Simulation summary

With PET-OMat-S (machine-learned potential), we obtain for TiNiSi2 in P4/mmm, tetragonal (+3% biaxial strain parallel to (001), zero out-of-plane strain) (remark: without LO-TO splitting) a highest phonon wavenumber at q = 0 (without LO–TO splitting) of 364 1/cm. With PBEsol, we obtain for TiNbN2 in C2/m, monoclinic a mean atomic volume of 10 Å^3/atom.